| Compound | Case | Functional | Remark | Segregation energy from the film center, negative if favorable [eV per Mg] |
|---|---|---|---|---|
| free-standing α-Al2O3(01-12) thin film (corundum, R-3c, 8 cation layers) | indexed on a 4.8 × 4.8 × 13.0 Å cell, 2×2 cell, bare, doped with 2 Mg for Al and 1 O vacancy per 97 Å² cell, dopants in the second cation layer | LDA on r2SCAN+rVV10 geometries | the same calculation in r2SCAN+rVV10 missed its lab check; includes a move of the O vacancy to the surface | -0.858 |